Formula & Space group & Case & lab value & Functional & Remark & Result \\
\hline
rhombohedral Cd3 Se4 Zn1 & R3m, no. 160 & external pressure of 1 GPa & - & PET-OMat-S+D3(BJ) (machine-learned potential) & without LO-TO splitting & top optical phonon 227 cm⁻¹ \\
CaMgTl2 & Fm-3m & - & - & PBEsol & - & longitudinal speed of sound in a polycrystal 2.980 km/s; transverse speed of sound in a polycrystal 1.668 km/s; elastic Debye temperature 188.2 K \\
orthorhombic Al1 As1 B3 P3 & Amm2, no. 38 & external pressure of 1.5 GPa & - & GFN1-xTB (tight binding) & - & volume 14 Å³ per atom \\
rhombohedral C2 V2 Zr1 & R-3m, no. 166 & - & - & PBEsol & - & density of states within about 0.2 eV of the Fermi level 0.434 states/eV per atom; shear modulus (Hill average) 110.4 GPa; Young's modulus (Hill average) 283.3 GPa; elastic constant C11 402.3 GPa; elastic constant C12 112.0 GPa; elastic constant C13 130.2 GPa \\
LiRuF6 & P312 & +2.4% biaxial strain in the (0001) plane & - & HSE06 & - & lowest optical phonon at the zone centre (negative if imaginary) 105.1 cm⁻¹ \\
Pb4SnS4Se & R-3m & -1% biaxial strain in the (0001) plane & - & PBEsol & without LO-TO splitting & top optical phonon 231 cm⁻¹ \\
monoclinic strontium metavanadate (SrV2O6) & C2/m, no. 12 & under biaxial strain of +2.4% in the (010) plane & - & PBEsol & without LO-TO splitting & top optical phonon 921 cm⁻¹ \\
Ba2FeTaO6 & Fm-3m & on the lattice of Ba2AlTaO6 & - & HSE06 & without LO-TO splitting & top optical phonon 868 cm⁻¹ \\
rhombohedral Cr3 N2 & R-3m, no. 166 & -0.8% uniaxial deformation along [1-100] & - & r2SCAN & - & density of states within about 0.2 eV of the Fermi level 0.694 states/eV per atom; energy relative to the unstrained cell 0.848 meV/atom; uniaxial stress, positive in tension -4.131 GPa \\
Cu2In & I4/mmm & - & - & HSE06 & doubtful: it includes the strain energy of another functional's geometry & energy relative to the Fd-3m structure 9.13 meV/atom \\
monoclinic Ba3 C8 Sr1 & C2, no. 5 & - & - & HSE06 & - & computed band gap 3.4 eV \\
RhCu2Zn3 & P4/mmm & - & - & LDA & doubtful: it includes the strain energy of another functional's geometry & energy of formation -0.2 eV per atom \\
InSi2HS & P3m1 & - & - & PBE0 & - & computed smallest direct gap 3.245 eV \\
trigonal La1 O6 Sb1 Zr1 & P312, no. 149 & - & - & PBEsol & - & static permittivity 19 \\
tetragonal Cu1 Ta1 & P4/nmm, no. 129 & - & - & EAM (force field) & doubtful: it relaxed to a cell whose proportions differ from the given one's by over 8% & volume 15 Å³ per atom \\
indium monophosphide (InP) & - & ε_biax = -2.25% in the (110) plane, all other strains zero & - & r2SCAN & - & mean distance to the nearest neighbour 2.514 Å; shortest distance from P to its first shell of neighbours 2.514 Å; longest distance from P to its first shell of neighbours 2.524 Å \\
tetragonal Cu5 In1 Te1 & P4/mmm, no. 123 & - & - & optB86b-vdW & - & energy of formation 0.1 eV per atom \\
hexagonal As2 Ba1 Ca1 & P-6m2, no. 187 & - & - & PET-OMat-S+D3(BJ) (machine-learned potential) & - & energy of formation -1.1 eV per atom \\
rhombohedral Cu3 Ga1 Ti2 & R-3m, no. 166 & - & - & r2SCAN & - & density 7.132 g/cm³; mean distance to the nearest neighbour 2.586 Å; lattice constant a 4.899 Å; lattice constant c 11.97 Å; mean distance from the Ti site to its 16 nearest neighbours 2.902 Å \\
PtCoO2 & R-3m & +1.2% biaxial strain in the (0001) plane & unstrained PtCoO2 (delafossite, R-3m): highest zone-centre phonon = 728 cm⁻¹ (A1g, highest of Raman-active modes only, Raman scattering) & PET-MAD-S 1.6 (machine-learned potential) & without LO-TO splitting & top optical phonon 705 cm⁻¹ \\
monoclinic F6 H3 K2 Na1 & C2/m, no. 12 & - & - & r2SCAN & - & energy of formation -2.4 eV per atom \\
hexagonal Al1 C2 Nb4 Sn1 & P-6m2, no. 187 & - & - & r2SCAN & - & resistivity at 300 K 27 μΩ cm \\
trigonal H6 Li1 Na1 O6 Pt1 & P3, no. 143 & - & - & r2SCAN+D3(BJ) & doubtful & hole mass (harmonic mean over directions) 3.016 m_e \\
trigonal C2 Hf1 Mo3 N2 & P-3m1, no. 164 & in the NbMo3C2N2 lattice & - & HSE06 & - & computed band gap 0.0 eV \\
GeGa2O4 & Ama2 & - & - & LDA & doubtful & hole mass (harmonic mean over directions) 1.874 m_e \\
trigonal Cd3 Se2 Te1 & P3m1, no. 156 & - & - & r2SCAN & - & lowest optical phonon at the zone centre (negative if imaginary) 27.46 cm⁻¹; mean lattice thermal conductivity at 300 K 4.914 W/(m K); lattice thermal conductivity across the c axis at 300 K 4.909 W/(m K); lattice thermal conductivity along the c axis at 300 K 4.925 W/(m K); mean lattice thermal conductivity at 300 K with a single isotope of each element 4.982 W/(m K) \\
trigonal Ge2 O6 Ti1 & P-31m, no. 162 & in the ZrGe2O6 lattice & - & r2SCAN & without LO-TO splitting & top optical phonon 670 cm⁻¹ \\
tetragonal Ag1 C2 Cs1 & P4/mmm, no. 123 & - & - & HSE06 & - & lowest optical phonon at the zone centre (negative if imaginary) 33.14 cm⁻¹ \\
AlB2P2Sb & P3m1 & - & - & PBEsol & - & lowest optical phonon at the zone centre (negative if imaginary) 92.98 cm⁻¹; mean lattice thermal conductivity at 300 K 53.84 W/(m K); lattice thermal conductivity across the c axis at 300 K 61.77 W/(m K); lattice thermal conductivity along the c axis at 300 K 37.98 W/(m K); mean lattice thermal conductivity at 300 K with a single isotope of each element 55.90 W/(m K) \\
tetragonal Ag1 Cl4 Li3 & I-42m, no. 121 & - & - & SevenNet-0 (machine-learned potential) & without LO-TO splitting & top optical phonon 345 cm⁻¹ \\
hexagonal In3 Rh2 Sc3 & P-62m, no. 189 & - & - & PBEsol & - & volume 19 Å³ per atom \\
trigonal Cs1 Ir1 Se2 & P-3m1, no. 164 & in the CsIrS2 lattice & - & r2SCAN+D3(BJ)-ATM & - & lowest optical phonon at the zone centre (negative if imaginary) 71.25 cm⁻¹; mean electronic relative permittivity 9.439; long-wavelength refractive index (mean over directions) 3.072 \\